Calculated properties

Crystal & Symmetry & Case & Method & Remark & Result \\
\hline
Re & P63/mmc & Hf migration by the vacancy mechanism, on Re's site, paired with a vacancy of Re & optB86b-vdW on r2SCAN geometries & not checked against measurements & E$_m$ in the (001) plane 1.70 eV; upper bound on the migration barrier for three-dimensional diffusion 1.81 eV; highest transition-state energy among the impurity hops, referenced to the ground-state impurity–vacancy complex 0.17 eV; solute–vacancy binding enthalpy at 0 K (positive when the pair is bound) 0.49 eV \\
Al & Fm$\bar{3}$m, #225 & vacancy-mediated Os diffusion, replacing aluminum, with an aluminum-site vacancy as its partner & RPBE on r2SCAN geometries & not checked against measurements & barrier to long-range 3D migration 1.95 eV; highest transition-state energy among the impurity hops, referenced to the ground-state impurity–vacancy complex 1.95 eV; solute–vacancy binding enthalpy at 0 K (positive when the pair is bound) -0.05 eV \\
diffusion of the interstitial C along the coincidence interface of RhAl(110) with O-terminated α-quartz SiO2(0001) & - & periodic interface cell with 10:6 surface cells, 0° between the lattices, SiO$_2$ strain 0.9% × -1.1% & RPBE & the same calculation in r2SCAN missed its lab check; an idealized interface; metastable, as the host can rebuild around the defect & migration energy along [001] 2.36 eV; migration energy along [1$\bar{1}$0] 2.17 eV; lowest activation energy for migration along the boundary minus that in the bulk 1.70 eV; migration barrier in the easiest direction minus the bulk's, plus the segregation energy -1.91 eV \\
MoP & P$\bar{6}$m2, #187 & vacancy-mediated Re diffusion, replacing molybdenum, with a molybdenum-site vacancy as its partner & r²SCAN & not checked against measurements; activation energies built on it missed their lab check & E$_m$ in the (001) plane 4.08 eV; upper bound on the migration barrier for three-dimensional diffusion 5.53 eV; highest transition-state energy among the impurity hops, referenced to the ground-state impurity–vacancy complex 4.08 eV \\
NiAl & Pm$\bar{3}$m, #221 & vacancy-mediated Nb diffusion, replacing aluminum, with an aluminum-site vacancy as its partner & PBEsol on r2SCAN geometries & not checked against measurements; an upper bound; activation energies built on it missed their lab check & barrier to long-range 3D migration 2.06 eV; highest transition-state energy among the impurity hops, referenced to the ground-state impurity–vacancy complex 1.79 eV \\
TiAlN$_2$ & I4$_1$/amd, #141 & Rh hopping between interstitial positions, alloy with an ordered atomic arrangement & optB86b-vdW on r2SCAN geometries & not checked against measurements & migration energy along [100] 1.76 eV; barrier to long-range 3D migration 1.93 eV; formation energy of the highest transition state for Rh migration, referenced to bulk Rh 9.87 eV \\
RhSi & Pnma, #62 & vacancy-mediated Zn diffusion, Si-substitutional, in a pair with V_Si, axes chosen so that c > a > b & PBEsol on r2SCAN geometries & not checked against measurements; activation energies built on it missed their lab check & migration energy along [010] 0.75 eV; upper bound on the migration barrier for three-dimensional diffusion 1.87 eV; highest transition-state energy among the impurity hops, referenced to the ground-state impurity–vacancy complex 0.66 eV \\
hexagonal La$_2$O$_3$ & P$\bar{3}$m1, #164 & B hopping between interstitial positions, path: the lowest for long-range travel within one plane, charge -1 & r²SCAN & a change of spin could lower the barrier; not checked against measurements & migration energy barrier 1.57 eV \\
diffusion of the Mo vacancy along the coincidence interface of tetragonal MoSi2(110) with Ti(0001) & - & CSL-type match of 4:9 surface cells, in-plane rotation 0.1°, Ti strain 2.8% and 2.5% & RPBE & the same calculation in r2SCAN missed its lab check; an idealized interface; metastable, as the host can rebuild around the defect & migration energy along [$\bar{1}$11] 3.44 eV; migration activation energy in-plane, at right angles to [$\bar{1}$11] 3.44 eV; lowest activation energy for migration along the boundary minus that in the bulk -1.89 eV; migration barrier in the easiest direction minus the bulk's, plus the segregation energy -4.14 eV \\
diffusion of the F interstitial or interstitialcy along the (10-12) twin boundary in WC-type TaN & - & - & r²SCAN & not checked against measurements; may depend on the cell's width & migration energy along [10$\bar{1}$$\bar{1}$] 4.02 eV; lowest activation energy for migration along the boundary minus that in the bulk -2.05 eV; migration barrier in the easiest direction minus the bulk's, plus the segregation energy -5.44 eV \\
diffusion of the interstitial O along the coincidence interface of Si-terminated CoSi2(111) with Ta-terminated WC-type TaN(0001) & - & periodic interface cell with 7:12 surface cells, 10.9° between the lattices, TaN strain -2.2% × -2.2% & RPBE & the same calculation in r2SCAN missed its lab check; an idealized interface & migration energy along [$\bar{1}$01] 1.76 eV; migration energy along [1$\bar{2}$1] 1.76 eV; lowest activation energy for migration along the boundary minus that in the bulk 0.88 eV; migration barrier in the easiest direction minus the bulk's, plus the segregation energy -0.60 eV \\
ZrC & Fm-3m & Ni migration by the vacancy mechanism, on C's site, paired with a vacancy of C & RPBE on r2SCAN geometries & not checked against measurements; activation energies built on it missed their lab check & barrier to long-range 3D migration 2.45 eV; highest transition-state energy among the impurity hops, referenced to the ground-state impurity–vacancy complex 0.96 eV \\
the Pt vacancy on Si-terminated I4/mmm Pt2Si(110) & - & ideal cut, lowest-energy termination & PBEsol & the same calculation in r2SCAN missed its lab check on pure metals' adatoms; may not be converged with the cell's size & migration barrier across [$\bar{1}$10] 1.30 eV; sum of formation and migration energies for diffusion across [$\bar{1}$10], stoichiometric composition at 300 °C 1.88 eV \\
W & Pm$\bar{3}$n, #223 & vacancy-mediated Y diffusion, replacing tungsten, with a tungsten-site vacancy as its partner & optB86b-vdW on r2SCAN geometries & not checked against measurements & migration energy along [010] 4.08 eV; upper bound on the migration barrier for three-dimensional diffusion 4.67 eV; highest transition-state energy among the impurity hops, referenced to the ground-state impurity–vacancy complex 4.08 eV; solute–vacancy binding enthalpy at 0 K (positive when the pair is bound) 1.99 eV \\
Mo$_3$Si & Pm$\bar{3}$n, #223 & vacancy-mediated Ta diffusion, replacing molybdenum, with a molybdenum-site vacancy as its partner & r²SCAN & not checked against measurements; an upper bound; activation energies built on it missed their lab check & migration energy along [100] 3.45 eV; upper bound on the migration barrier for three-dimensional diffusion 3.76 eV; highest transition-state energy among the impurity hops, referenced to the ground-state impurity–vacancy complex 1.00 eV \\
beta-Ga2O3 & C2/m & S migration by the vacancy mechanism, path: the lowest for long-range travel along one line, on O's site, paired with a vacancy of O, charge 0 & HSE06 & not checked against measurements & migration energy barrier 3.52 eV \\
Au & Fm$\bar{3}$m, #225 & vacancy-mediated Ni diffusion, replacing gold, with a gold-site vacancy as its partner & RPBE on r2SCAN geometries & not checked against measurements & barrier to long-range 3D migration 0.76 eV; highest transition-state energy among the impurity hops, referenced to the ground-state impurity–vacancy complex 0.76 eV; solute–vacancy binding enthalpy at 0 K (positive when the pair is bound) 0.03 eV \\
diffusion of the pair of substitutional Ru and a vacancy on Ti sites in bulk C54 TiSi2 & - & - & RPBE & not checked against measurements & activation energy for migration 3.90 eV \\
Ti$_2$AlC & P6$_3$/mmc, #194 & Fe hopping between interstitial positions & RPBE on r2SCAN geometries & not checked against measurements & E$_m$ in the (001) plane 0.32 eV; upper bound on the migration barrier for three-dimensional diffusion 4.59 eV; formation energy of the highest transition state for Fe migration, referenced to bulk Fe 1.58 eV \\
VN & P$\bar{6}$m2, #187 & Ag hopping between interstitial positions & PBEsol on r2SCAN geometries & not checked against measurements; a lower path may be missing & barrier to long-range 3D migration 1.44 eV; formation energy of the highest transition state for Ag migration, referenced to bulk Ag 16.60 eV; activation energy for migration as a true interstitial, with no stop on a host atom's site 1.46 eV \\
Cu & Fm-3m & K migration by the vacancy mechanism, on Cu's site, paired with a vacancy of Cu & PBEsol on r2SCAN geometries & not checked against measurements & barrier to long-range 3D migration 1.23 eV; highest transition-state energy among the impurity hops, referenced to the ground-state impurity–vacancy complex 1.23 eV; solute–vacancy binding enthalpy at 0 K (positive when the pair is bound) 1.12 eV \\
diffusion of the pair of substitutional S and a vacancy on Si sites along the coincidence interface of C54 TiSi2(001) with bcc Ta(110) & - & matched at 6:15 surface cells, rotated by 10.7°, Ta strained by 1.6% and 0.2%, with a the shortest axis and c the longest & PBEsol & the same calculation in r2SCAN missed its lab check; an idealized interface & migration energy along [110] 2.93 eV; migration activation energy in-plane, at right angles to [110] 2.93 eV; lowest activation energy for migration along the boundary minus that in the bulk 1.94 eV; migration barrier in the easiest direction minus the bulk's, plus the segregation energy -0.18 eV \\
diffusion of the pair of substitutional Ag and a vacancy on Al sites along the Σ5 (210)[001] symmetric tilt grain boundary in L12 Al3Sc & - & - & RPBE & not checked against measurements & migration energy along [001] 0.73 eV; migration energy along [1$\bar{2}$0] 0.92 eV; lowest activation energy for migration along the boundary minus that in the bulk -0.23 eV; migration barrier in the easiest direction minus the bulk's, plus the segregation energy -1.49 eV \\
MoC & P$\bar{6}$m2, #187 & vanadium hopping between interstitial positions & optB86b-vdW on r2SCAN geometries & not checked against measurements & E$_m$ in the (001) plane 1.66 eV; upper bound on the migration barrier for three-dimensional diffusion 3.00 eV; formation energy of the highest transition state for V migration, referenced to bulk V 7.98 eV \\
CuAu-I ordered In$_{0.5}$Ga$_{0.5}$As & P$\bar{4}$m2, #115 & Au hopping between interstitial positions, an ordered alloy, path: the lowest for long-range travel within one plane, charge +1 & r²SCAN & not checked against measurements & migration energy barrier 0.49 eV \\
diffusion of the interstitial Cu along the Σ5 (210)[001] symmetric tilt grain boundary in rock-salt TiN & - & - & PBEsol & not checked against measurements & migration energy along [001] 0.78 eV; migration energy along [1$\bar{2}$0] 4.59 eV; lowest activation energy for migration along the boundary minus that in the bulk -0.49 eV; migration barrier in the easiest direction minus the bulk's, plus the segregation energy -7.47 eV \\
Os & P63/mmc & Li migration by the vacancy mechanism, on Os's site, paired with a vacancy of Os & RPBE on r2SCAN geometries & not checked against measurements & barrier to long-range 3D migration 2.63 eV; highest transition-state energy among the impurity hops, referenced to the ground-state impurity–vacancy complex 0.73 eV; solute–vacancy binding enthalpy at 0 K (positive when the pair is bound) 0.20 eV \\
OsAl & Pm$\bar{3}$m, #221 & vacancy-mediated Hf diffusion, Hf substituting for Os together with an Os vacancy as the initial state, whose lowest-energy solute-vacancy complex places Hf on an Al site & PBEsol on r2SCAN geometries & not checked against measurements; an upper bound; activation energies built on it missed their lab check & barrier to long-range 3D migration 3.50 eV; highest transition-state energy among the impurity hops, referenced to the ground-state impurity–vacancy complex 1.87 eV \\
NbC & Fm$\bar{3}$m, #225 & vacancy-mediated Rh diffusion, replacing carbon, with a carbon-site vacancy as its partner & optB86b-vdW on r2SCAN geometries & not checked against measurements; activation energies built on it missed their lab check & barrier to long-range 3D migration 2.74 eV; highest transition-state energy among the impurity hops, referenced to the ground-state impurity–vacancy complex 1.93 eV \\
Pd$_2$Si & P$\bar{6}$2m, #189 & vacancy-mediated Be diffusion, replacing palladium, with a palladium-site vacancy as its partner & PBEsol on r2SCAN geometries & not checked against measurements; the whole cell distorts, so it may depend on the cell's size; activation energies built on it missed their lab check & E$_m$ in the (001) plane 1.01 eV; upper bound on the migration barrier for three-dimensional diffusion 1.16 eV; highest transition-state energy among the impurity hops, referenced to the ground-state impurity–vacancy complex 0.54 eV \\
IrAl & Pm$\bar{3}$m, #221 & vacancy-mediated Ge diffusion, replacing aluminum, with an aluminum-site vacancy as its partner & r²SCAN & not checked against measurements; the ideal crystal is unstable in this method; an upper bound; activation energies built on it missed their lab check & barrier to long-range 3D migration 2.58 eV; highest transition-state energy among the impurity hops, referenced to the ground-state impurity–vacancy complex 1.61 eV \\
in-plane diffusion of the H interstitial within the (111) twin boundary in MnP-type NiSi & - & - & r²SCAN & not checked against measurements & migration energy along [1$\bar{1}$0] 0.95 eV; migration activation energy in-plane, at right angles to [1$\bar{1}$0] 0.95 eV; lowest activation energy for migration along the boundary minus that in the bulk 0.68 eV; migration barrier in the easiest direction minus the bulk's, plus the segregation energy -0.13 eV \\